NH4CdCl3 (Pnma): theory against experiment

Density. Calculations give 3.01 g/cm³ with r²SCAN+rVV10. Measurements give 2.93 g/cm³ and 2.92 g/cm³ (orthorhombic).